orthorhombic Ba4AsPO (Cmcm) was studied in r²SCAN+rVV10, where its hole effective mass along the a axis equals 0.35 m_0, its hole mass parallel to the c-axis equals 0.36 m_0 and its effective mass of holes in the b direction equals 1.8 m_0.
Within r²SCAN+rVV10, BiIn2Se4 (I4/m) is found to have a hole effective mass in the ab plane of 2.2 m_0 and a hole mass parallel to the c-axis of 2.1 m_0.
triclinic PdAgLa2O6 (P-1) was studied in r2SCAN, where its hole effective mass at 12° from [111] equals 0.79 m_0, its hole effective mass at 14° from [11−1] equals 1.2 m_0 and its hole effective mass at 5° from [1−10] equals 19 m_0.
RaAlSi5O2N7 (P1) was studied in r2SCAN, where its hole effective mass at 12° from [01−1] equals 1.3 m_0, its hole effective mass at 4° from [1−1−1] equals 1.6 m_0 and its effective mass of holes at 12° to the a-axis equals 4.3 m_0.
Within r2SCAN, Ac2NpPuN6 (P21/c) is found to have an effective mass of holes at 9° to the a-axis of 2.5 m_0, an effective mass of holes in the b direction of 4.3 m_0 and a mh at 9° to the (001) plane normal of 8.6 m_0.
orthorhombic AmAl2S4 (Cccm) was studied in r2SCAN, where its effective mass of holes in the b direction equals 20 m_0, its hole mass parallel to the c-axis equals 27 m_0 and its hole effective mass along the a axis equals 31 m_0.
Within r²SCAN+rVV10, tetragonal GaRbTe2 (I4/mcm) is found to have a hole effective mass in the ab plane of 0.69 m_0 and a hole mass parallel to the c-axis of 0.87 m_0.
Within r2SCAN, trigonal NbBiBaO6 (P-31c) is found to have a hole effective mass in the ab plane of 12 m_0 and a hole mass parallel to the c-axis of 7.0 m_0.
Within r²SCAN+rVV10, C5H16Cl2O9P2Zn (P-1) is found to have a m* of holes at 3° from the c-axis of 9.9 m_0, an effective mass of holes at 17° to the b-axis of 31 m_0 and a hole mass 17° off the bc-plane normal of 36 m_0.
rhombohedral NaTiGeP3O12 (R-3) was studied in r2SCAN, where its hole effective mass in the ab plane equals 18 m_0 and its hole mass parallel to the c-axis equals 20 m_0.
K3MoO4 (Pmn21) was studied in r²SCAN+U, where its hole effective mass along the a axis equals 8.3 m_0, its effective mass of holes in the b direction equals 13 m_0 and its hole mass parallel to the c-axis equals 39 m_0.
tetragonal URb2SCl5 (I4mm) was studied in r²SCAN+U, where its hole effective mass in the ab plane equals 7.6 m_0 and its hole mass parallel to the c-axis equals 2.3 m_0.
trigonal K2NpP2O8 (P-3) was studied in r2SCAN, where its hole effective mass in the ab plane equals 29 m_0.
monoclinic lead titanate (Cc) was studied in r2SCAN, where its effective hole mass along the ab-plane normal equals 1.4 m_0, its effective mass of holes in the b direction equals 1.9 m_0 and its hole effective mass along the a axis equals 36 m_0.
tetragonal MnRb3Cl7 (P4/mbm) was studied in r²SCAN+U+rVV10, where its hole effective mass in the ab plane equals 7.3 m_0 and its hole mass parallel to the c-axis equals 11 m_0.
Within r²SCAN+rVV10, Cs2NaBi (P63/mmc) is found to have a hole effective mass in the ab plane of 2.9 m_0 and a hole mass parallel to the c-axis of 2.5 m_0.
monoclinic UAc2Rb3Se6 (C2/m) was studied in r²SCAN+rVV10, where its effective mass of holes at 2° to the a-axis equals 24 m_0 and its effective mass of holes in the b direction equals 24 m_0.
Within r²SCAN+rVV10, orthorhombic Zr2AtCl5 (Amm2) is found to have a hole effective mass along the a axis of 0.073 m_0 and a hole mass parallel to the c-axis of 5.5 m_0.
Within r2SCAN, CsKTeO3 (P-3m1) is found to have a hole effective mass in the ab plane of 28 m_0 and a hole mass parallel to the c-axis of 1.6 m_0.
orthorhombic manganese(III) metaphosphate (Pccn) was studied in r²SCAN+U, where its hole effective mass along the a axis equals 2.3 m_0 and its effective mass of holes in the b direction equals 2.8 m_0.
Within r²SCAN+U+rVV10, monoclinic Al2NiBr8 (C2/c) is found to have a mh at 23° to the (001) plane normal of 5.1 m_0, a hole effective mass at 4° from [10−1] of 5.8 m_0 and an effective mass of holes in the b direction of 6.2 m_0.
monoclinic AuO (P2_1/c) was studied in r2SCAN, where its mh at 2° to the (001) plane normal equals 0.55 m_0, its effective mass of holes in the b direction equals 0.79 m_0 and its effective mass of holes at 2° to the a-axis equals 2.4 m_0.
Within r²SCAN+rVV10, monoclinic C2H3F2NO (P2_1/c) is found to have a mh at 8° to the (001) plane normal of 9.3 m_0 and an effective mass of holes in the b direction of 16 m_0.
Within r2SCAN, AgInW2O8 (C2/c) is found to have a hole mass 10° off the bc-plane normal of 2.2 m_0, a m* of holes at 10° from the c-axis of 4.8 m_0 and an effective mass of holes in the b direction of 9.7 m_0.